Q: What does r2SCAN on HSE06 geometries give for the C(i)–F(i) center in Si-I (charge 0, spin 1/2, about Cs symmetry, nucleus: Si with 4 Si at 2.30 to 2.37 Å, 3.4 Å from the atom with the most spin, mean of 2 alike) (remark: sensitive to the k-mesh; the isotropic part lacks core polarization)?
A: The ²⁹Si Fermi contact term is -43.5 MHz and the ²⁹Si anisotropic hyperfine parameter b (with A∥ = a + 2b) is -6.27 MHz.

Q: What does DD-PBE0 on HSE06 geometries give for the Ti(i) defect in 4H-CSi in P63mc (4H polytype, charge +3, spin 1/2, about Cs symmetry, nucleus: Si with 4 C at 1.77 to 2.04 Å and 1 Ti at 2.31 Å, 2.31 Å from the atom with the most spin, mean of 2 alike) (remark: the isotropic part lacks core polarization)?
A: The ²⁹Si Fermi contact term is 8.12 MHz and the ²⁹Si anisotropic hyperfine parameter b (with A∥ = a + 2b) is -1.25 MHz.